DFT results

With HSE06 hybrid DFT, we obtain for a (0001) slab of Ti4Ir2Co (No. 166) (13.8 Å thick layer) a magnetic moment of 0.16 μB per atom.

Calculations on a (100)-oriented film of RuAl8 (~13 Å thick ({110} of the parent cubic lattice), outermost Al replaced by Co) with DFT (PBEsol) yield a magnetic moment of 0.11 μB per atom.

Calculations on a (100)-oriented film of ZrVSb (about 8 Å thick, orientation given in the ordered crystal's axes, with bismuth in place of the outermost antimony) with DFT (PBEsol) yield a magnetic moment of 0.08 μB per atom.

With r2SCAN meta-GGA, we obtain for a (110) slab of Y2CoAg (No. 123) (4.7 Å thick layer) a magnetic moment of 0.20 μB per atom.

With DFT-LDA, we obtain for RhWO5 (No. 51) a magnetic moment of 0.00 μB per atom.

With DFT (PBEsol), we obtain for a (101) slab of U2O2Te (No. 139) (7.4 Å thick layer) a magnetic moment of 1.20 μB per atom.

Calculations on InFeTa2O8 (No. 8) with WC yield a magnetic moment of 0.42 μB per atom.

With r2SCAN meta-GGA, we obtain for the (100) surface of Mn3Co4Ga (I4/mmm) (9.9 Å film) a magnetic moment of 1.87 μB per atom.